[SevenNet-l3i5 (machine-learned potential)] HfPbSi2O8 (Pmmm) (remark: without LO-TO splitting): top optical phonon = 855 cm⁻¹
[PBE+D3(BJ)] SnPtS4 (P2/m) (remark: without LO-TO splitting): top optical phonon = 332 cm⁻¹
[MACE-MPA-0 (machine-learned potential)] Hf2NTe (Pmm2) (remark: doubtful: it relaxed to a cell whose proportions differ from the given one's by over 8%; without LO-TO splitting): top optical phonon = 328 cm⁻¹
[PBEsol] InAlN2 (P3m1), -4.5% uniaxial strain along [0001] (remark: without LO-TO splitting): top optical phonon = 733 cm⁻¹
[SevenNet-0 (machine-learned potential)] CuGaCr2Se6 (R3) (remark: doubtful: it relaxed to a cell whose proportions differ from the given one's by over 8%; without LO-TO splitting): top optical phonon = 233 cm⁻¹
[PBEsol] InPO4 (P3121) (remark: without LO-TO splitting): top optical phonon = 1105 cm⁻¹
[PET-OMAD-S (machine-learned potential)] RbIn3Se2 (P-3m1), in the RbAu3Se2 lattice (remark: without LO-TO splitting): top optical phonon = 181 cm⁻¹
[PET-MAD-S 1.6+D3(BJ) (machine-learned potential)] ordered Cd0.5Hg0.5I2 (P-4m2) (remark: without LO-TO splitting): top optical phonon = 163 cm⁻¹
[RPBE] cubic Laves phase SrRh2 (remark: without LO-TO splitting): top optical phonon = 205 cm⁻¹
[PET-MAD-S 1.6 (machine-learned potential)] LaSc2S4I (P4/mmm) (remark: without LO-TO splitting): top optical phonon = 300 cm⁻¹
[PBE] PbTiO3 (Pm-3m), on the lattice of PbSnO3 (remark: without LO-TO splitting): top optical phonon = 391 cm⁻¹ [measured: unstrained PbTiO3 (tetragonal, P4mm): highest zone-centre phonon 794 cm⁻¹ (single crystal, A1(LO3) mode, Raman)]
[LDA] WO3 (Pm-3m), +1.6% biaxial strain in the (110) plane, other dimensions held (remark: without LO-TO splitting): top optical phonon = 550 cm⁻¹
[PBE] Cd2STe (P-4m2) (remark: without LO-TO splitting): top optical phonon = 219 cm⁻¹
[MACE-MPA-0 (machine-learned potential)] Al2InGa3As6 (P31m), (0001) biaxial strain, ε_∥ = +1.6%, ε_⊥ = 0 (remark: without LO-TO splitting): top optical phonon = 320 cm⁻¹
[PET-OMat-S (machine-learned potential)] Cd6S3SeTe2 (P3m1) (remark: without LO-TO splitting): top optical phonon = 270 cm⁻¹
[PET-OMat-S (machine-learned potential)] MnFeAl2 (P4/mmm) (remark: without LO-TO splitting): top optical phonon = 342 cm⁻¹
[PBEsol] Sn2N2S (P63/mmc) (remark: without LO-TO splitting): top optical phonon = 569 cm⁻¹
[PBEsol] ScGa2AlN4 (P-42m) (remark: without LO-TO splitting): top optical phonon = 693 cm⁻¹
[LDA] ordered Sn0.5Si0.5O2 (I41md) (remark: without LO-TO splitting): top optical phonon = 879 cm⁻¹
[GFN1-xTB (tight binding)] Ge (remark: without LO-TO splitting): top optical phonon = 228 cm⁻¹ [measured: highest zone-centre phonon 300.7 cm⁻¹ (diamond, single crystal, 298 K, Raman scattering)]
[rSCAN] GeSnO3 (Pm-3m) (remark: without LO-TO splitting): top optical phonon = 780 cm⁻¹
[PBEsol] KAgCl2 (P4/mmm) (remark: without LO-TO splitting): top optical phonon = 253 cm⁻¹
[PBEsol] MoTe2, sheet (remark: without LO-TO splitting): top optical phonon = 295 cm⁻¹
[PBE+D3(BJ)] Mo2Se3Te (P3m1), +1% biaxial strain in the (0001) plane (remark: without LO-TO splitting): top optical phonon = 339 cm⁻¹